First-principles data

Calculations on 1L phosphorene/Cr(110) with r²SCAN+rVV10 with HSE06 band edges (remark: the sheet didn't stay whole; this method failed a lab check: a barrier's change between two contacts, against spectra) yield a Schottky barrier Φ_n of 0.569 eV and a Schottky barrier Φ_p of 0.948 eV.

With r²SCAN+rVV10 with HSE06 band edges, we obtain for the Im-3m Fe(110)/Fm-3m MgO(100) interface, coincidence cell 2 (remark: this method failed a lab check: a barrier's change between two metals on one substrate) a Schottky barrier Φ_n of 3.25 eV and a Schottky barrier Φ_p of 3.44 eV. Experimentally, Fe on MgO has a Schottky barrier for electrons of 3.83 eV (from measured valence offset and MgO gap 7.83 eV, XPS core-level) and a Schottky barrier for holes of 4 eV (insulating MgO film, Fermi level to MgO valence band, XPS core-level).

With r²SCAN+rVV10 with HSE06 band edges, we obtain for the Pm-3m NiAl(110)/P-3m1 CaI2(0001) interface (remark: this method failed a lab check: a barrier's change between two metals on one substrate) a Schottky barrier Φ_n of 2.02 eV and a Schottky barrier Φ_p of 2.26 eV.

With r²SCAN+rVV10 with HSE06 band edges, we obtain for I4/m Nb5Se4(110) on Fm-3m CaSe(100) (remark: this method failed a lab check: a barrier's change between two metals on one substrate) a Schottky barrier Φ_n of 1.14 eV and a Schottky barrier Φ_p of 1.71 eV.

Calculations on the Cmcm ZrSi2(010)/Fm-3m SrO(100) interface, coincidence cell 2 with r²SCAN+rVV10 with HSE06 band edges (remark: this method failed a lab check: a barrier's change between two metals on one substrate) yield a Schottky barrier Φ_n of 1.25 eV and a Schottky barrier Φ_p of 3.53 eV.

Calculations on the P-3m1 Ta2C(01-11)/P42/mnm SnO2(101) interface with r²SCAN+rVV10 with HSE06 band edges (remark: this method failed a lab check: a barrier's change between two metals on one substrate) yield a Schottky barrier Φ_n of -0.216 eV and a Schottky barrier Φ_p of 3.07 eV.

Calculations on the Fm-3m NiSi2(110)/Fddd InOF(100) interface with r²SCAN+rVV10 with HSE06 band edges (remark: this method failed a lab check: a barrier's change between two metals on one substrate) yield a Schottky barrier Φ_n of -0.457 eV and a Schottky barrier Φ_p of 3.60 eV.

Calculations on the Cmcm YGe(001)/Fm-3m NaCl(100) interface with r²SCAN+rVV10 with HSE06 band edges (remark: this method failed a lab check: a barrier's change between two metals on one substrate) yield a Schottky barrier Φ_n of 1.33 eV and a Schottky barrier Φ_p of 5.35 eV.

Calculations on the Fm-3m ScSe(100)/Fm-3m MgO(100) interface with r²SCAN+rVV10 with HSE06 band edges (remark: this method failed a lab check: a barrier's change between two metals on one substrate) yield a Schottky barrier Φ_n of 3.70 eV and a Schottky barrier Φ_p of 2.99 eV.

With r²SCAN with HSE06 band edges, we obtain for C49-TiSi2 in contact with GaSb(110) (remark: this method failed a lab check: a barrier's change between two contacts on one III–V crystal; this method failed a lab check: a barrier's change between two nitrides or other such compounds on Si or Ge) a Schottky barrier Φ_n of 0.216 eV and a Schottky barrier Φ_p of 0.321 eV.

Calculations on Ba on GaP(110) with r²SCAN with HSE06 band edges (remark: this method failed a lab check: a barrier's change between two contacts on one III–V crystal; this method failed a lab check: a barrier's change between two nitrides or other such compounds on Si or Ge) yield a Schottky barrier Φ_n of 1.06 eV and a Schottky barrier Φ_p of 1.17 eV.

With r²SCAN+rVV10 with HSE06 band edges, we obtain for P63/mmc Ta2AlC(0001) on F-43m BN(110) (remark: this method failed a lab check: a barrier's change between two metals on one substrate) a Schottky barrier Φ_n of 3.18 eV and a Schottky barrier Φ_p of 2.61 eV.

Calculations on an Ir(001) coating on LiF(001) (rock salt structure) with r²SCAN+rVV10 with HSE06 band edges yield a Schottky barrier Φ_n of 7.48 eV.

Calculations on P21/m ZrTe3(001) on R-3c Al2O3(0001) with r²SCAN+rVV10 with HSE06 band edges (remark: this method failed a lab check: a barrier's change between two metals on one substrate) yield a Schottky barrier Φ_n of 6.41 eV and a Schottky barrier Φ_p of 1.78 eV.

Calculations on Ccce AuSn4(001) on P-3m1 La2O3(0001) with r²SCAN+rVV10 with HSE06 band edges (remark: this method failed a lab check: a barrier's change between two metals on one substrate) yield a Schottky barrier Φ_n of 2.39 eV and a Schottky barrier Φ_p of 2.88 eV.

Calculations on the Fm-3m Al(110)/P63mc BeO(10-10) interface with r²SCAN+rVV10 with HSE06 band edges (remark: this method failed a lab check: a barrier's change between two metals on one substrate) yield a Schottky barrier Φ_n of 4.36 eV and a Schottky barrier Φ_p of 5.24 eV.

Calculations on W in contact with CdSe(10-10) with r²SCAN with HSE06 band edges (remark: this method failed a lab check: a barrier's change between two contacts on one III–V crystal; this method failed a lab check: a barrier's change between two nitrides or other such compounds on Si or Ge) yield a Schottky barrier Φ_n of -0.353 eV and a Schottky barrier Φ_p of 1.77 eV.

Calculations on 1L WS2/As(0001) with r²SCAN+rVV10 with HSE06 band edges (remark: this method failed a lab check: a barrier's change between two contacts, against spectra) yield a Schottky barrier Φ_n of 0.614 eV and a Schottky barrier Φ_p of 1.45 eV.

With r²SCAN+rVV10 with HSE06 band edges, we obtain for a Pd(111) coating on Sr-ended SrHfO3(010) (orthorhombic perovskite structure) a Schottky barrier Φ_n of 3.14 eV.

Calculations on 1L MoTe2/IrO2(110) with r²SCAN+rVV10 with HSE06 band edges (remark: this method failed a lab check: a barrier's change between two contacts, against spectra) yield a Schottky barrier Φ_n of 1.35 eV and a Schottky barrier Φ_p of 0.0257 eV.

With r²SCAN+rVV10 with HSE06 band edges, we obtain for the P63/mmc Zr(0001)/Pmc21 AlGaN2(100) [wurtzite (11-20)] interface, coincidence cell 4 (remark: this method failed a lab check: a barrier's change between two metals on one substrate) a Schottky barrier Φ_n of 1.64 eV and a Schottky barrier Φ_p of 2.75 eV.

Calculations on a Ba(110) coating on CaF2(111) (fluorite structure) with r²SCAN+rVV10 with HSE06 band edges yield a Schottky barrier Φ_n of 1.49 eV.

Calculations on the Pm-3m PrMg(100)/Fm-3m BaO(100) interface with r²SCAN+rVV10 with HSE06 band edges (remark: this method failed a lab check: a barrier's change between two metals on one substrate; 4f levels left out) yield a Schottky barrier Φ_n of 0.0246 eV and a Schottky barrier Φ_p of 3.20 eV.

With r²SCAN with HSE06 band edges, we obtain for W in contact with ZnTe(001) (remark: this method failed a lab check: a barrier's change between two contacts on one III–V crystal; this method failed a lab check: a barrier's change between two nitrides or other such compounds on Si or Ge) a Schottky barrier Φ_n of 1.25 eV and a Schottky barrier Φ_p of 0.708 eV.

Calculations on TiGe2 in contact with BP(001) with r²SCAN with HSE06 band edges (remark: this method failed a lab check: a barrier's change between two contacts on one III–V crystal; this method failed a lab check: a barrier's change between two nitrides or other such compounds on Si or Ge) yield a Schottky barrier Φ_n of 1.00 eV and a Schottky barrier Φ_p of 0.947 eV.

Calculations on a Nb(110) coating on Sr-ended SrZrO3(010) (orthorhombic perovskite structure) with r²SCAN+rVV10 with HSE06 band edges yield a Schottky barrier Φ_n of 0.918 eV.

Calculations on the R-3m Sb(0001)/P-3m1 MgBr2(0001) interface, coincidence cell 2 with r²SCAN+rVV10 with HSE06 band edges (remark: this method failed a lab check: a barrier's change between two metals on one substrate) yield a Schottky barrier Φ_n of 1.87 eV and a Schottky barrier Φ_p of 3.59 eV.

Calculations on the Pm-3n W(100)/P63mc ZnO(10-10) interface with r²SCAN+rVV10 with HSE06 band edges (remark: this method failed a lab check: a barrier's change between two metals on one substrate) yield a Schottky barrier Φ_n of 0.0699 eV and a Schottky barrier Φ_p of 2.45 eV. In the lab, W on ZnO shows a Schottky barrier for electrons of 0.49 eV ((0001) face, UV ozone cleaned, air exposed; ideality factor 3.2, I-V).

Calculations on TiGe2 in contact with In2AsP(110) with r²SCAN with HSE06 band edges (remark: this method failed a lab check: a barrier's change between two contacts on one III–V crystal; this method failed a lab check: a barrier's change between two nitrides or other such compounds on Si or Ge) yield a Schottky barrier Φ_n of -0.138 eV and a Schottky barrier Φ_p of 0.889 eV.

With r²SCAN+rVV10 with HSE06 band edges, we obtain for the P63/mmc Co(10-10)/Fm-3m LiF(100) interface (remark: this method failed a lab check: a barrier's change between two metals on one substrate) a Schottky barrier Φ_n of 6.07 eV and a Schottky barrier Φ_p of 5.78 eV.

Calculations on the Pm-3m VTc(110)/R-3c InF3(10-14) interface with r²SCAN+rVV10 with HSE06 band edges (remark: this method failed a lab check: a barrier's change between two metals on one substrate) yield a Schottky barrier Φ_n of 1.54 eV and a Schottky barrier Φ_p of 4.89 eV.

With r²SCAN+rVV10 with HSE06 band edges, we obtain for an Ir(001) coating on ZrO2(001) (baddeleyite structure) a Schottky barrier Φ_n of 1.87 eV.